DFT results

| compound | space group | method | result |
|---|---|---|---|
| monoclinic IrCa2K2O6 | C2/m, No. 12 | DFT (r2SCAN) | shortest Ir–O bond length 1.95 Å; shortest Ca–O bond length 2.31 Å; shortest K–O bond length 2.67 Å |
| Ca3LaSe4 | I4/mmm | r2SCAN+rVV10 | shortest Ca–Se bond length 2.93 Å; shortest La–Se bond length 2.98 Å |
| tetragonal Ga4Ti2Tm | I4/mmm, No. 139 | DFT (r2SCAN) | number of 4p electrons per gallium atom in filled states 2.3; EF-referenced center of mass of the occupied Ga 4p partial DOS -3.11 eV |
| InUCl4 | C2/c | r2SCAN+U | formation enthalpy -1.80 eV/atom |
| Zr5Ge3 | P63/mcm | DFT (r2SCAN) | ε″ (interband, 3 eV) 13; ε″ (interband, 5 eV) 12 |
| Tb3InS6 | Pnnm | DFT (r2SCAN) | Pugh ratio (K/G) 2.06; longitudinal elastic wave velocity (vl) 4.86 km/s; transverse wave speed cT 2.64 km/s; vm 2.94 km/s; θ_Debye 315 K; κ_min 0.73 W/mK |
| orthorhombic CuPt4Ni3 | Pmma, No. 51 | DFT (r2SCAN) | formation enthalpy -0.11 eV/atom |
| Sr2PdHfO6 | Fm-3m | DFT (r2SCAN) | G 101 GPa; elastic modulus 255 GPa; Poisson's ratio σ 0.26; crystallographic density Dx 7.16 g/cm^3; bulk modulus (K) 176 GPa; AU 0.51 |
| trigonal Bi2Y4S9 | P-3c1, No. 165 | r2SCAN+SOC | hole-band spin splitting 0.00 meV; α (VB spin splitting) 0.00 eV Å; conduction-electron spin splitting 0.00 meV; spin-splitting coefficient αCB 0.00 eV Å |
| rhombohedral Sr6InCrB6O18 | R-3, No. 148 | r2SCAN+U | elastic constant C15 9.9 GPa |
| monoclinic Ag5PTe6 | C2/m, No. 12 | r2SCAN+rVV10 | number of 4d electrons per silver atom in filled states 9.8; EF-referenced center of mass of the occupied Ag 4d partial DOS -4.59 eV; number of 3p electrons per phosphorus atom in filled states 3.2; EF-referenced center of mass of the occupied P 3p partial DOS -4.21 eV; number of 5s electrons per tellurium atom in filled states 1.9; EF-referenced center of mass of the occupied Te 5s partial DOS -11.39 eV |
| Fe3GaSn2 | P6/mmm | DFT (r2SCAN) | G 62.6 GPa; elastic modulus 157 GPa; Poisson's ratio σ 0.25; crystallographic density Dx 7.66 g/cm^3; bulk modulus (K) 107 GPa; AU 0.29 |
| tetragonal ordered Hf0.5Ti1.5Sb | I4mm, No. 107 | DFT (r2SCAN) | hyperbolic window width 0.00 eV; mean ε2 over 800–2500 nm (interband only, no Drude term) 34 |
| monoclinic IrCaSr2O6 | P21/c, No. 14 | r2SCAN shifted to the HSE06 gap | long-wavelength refractive index 2.31; optical permittivity ε_opt 5.32; refractive index at a wavelength of 589 nm 2.74; birefringence in the long-wavelength limit 0.061; optical birefringence at 589 nm 0.236; direct optical absorption onset E_onset at 1 μm⁻¹ 2.22 eV |
| monoclinic AlAg3S3 | P21/c, No. 14 | DFT (r2SCAN) | formation enthalpy -0.53 eV/atom |
| hexagonal AlCu3La2 | P63/mmc, No. 194 | DFT (r2SCAN) | CIELAB lightness L* 85; redness (a*) -3; CIELAB b* 2; colour coordinate C* (CIELAB) 3 |
| tetragonal Fe2LaSi2 | I4/mmm, No. 139 | DFT (r2SCAN) | fractional change in magnetic moment per fractional change in volume 1.18; bulk modulus (K) 98.9 GPa |
| Mg3Ag2Zn9 | Immm | DFT (r2SCAN) | shortest Zn–Zn distance 2.50 Å; shortest Ag–Zn bond length 2.68 Å; shortest Mg–Zn bond length 2.82 Å |
| trigonal PdCaTeO6 | P-31c, No. 163 | DFT (r2SCAN) | VB1–VB2 splitting 0.00 eV |
| triclinic CsSeS | P-1, No. 2 | r2SCAN+rVV10 shifted to the HSE06 gap | long-wavelength refractive index 2.15; optical permittivity ε_opt 4.64; refractive index at a wavelength of 589 nm 2.29; birefringence in the long-wavelength limit 0.691; optical birefringence at 589 nm 0.916; direct optical absorption onset E_onset at 1 μm⁻¹ 1.81 eV |
| monoclinic Rh3Co3W2 | Pm, No. 6 | DFT (r2SCAN) | V/N 13.0 Å³/atom |
| trigonal ZrGa2Ba3O8 | P-3m1, No. 164 | r2SCAN+SOC | hole-band spin splitting 0.00 meV; α (VB spin splitting) 0.00 eV Å; conduction-electron spin splitting 0.00 meV; spin-splitting coefficient αCB 0.00 eV Å |
| Fe3Pd2 | P4/mmm | DFT (r2SCAN) | mean ε2 over 800–2500 nm (interband only, no Drude term) 31 |
| trigonal AlCrTiC | P-3m1, No. 164 | DFT (r2SCAN) | size of the Cr NMR quadrupolar coupling CQ 3.01 MHz; highest Cr NQR frequency 1.54 MHz; principal component of the electric field gradient at the aluminum site -3.84 ×10²¹ V/m²; Al-site field-gradient asymmetry parameter 0.06; size of the Al NMR quadrupolar coupling CQ 13.6 MHz; highest Al NQR frequency 4.08 MHz |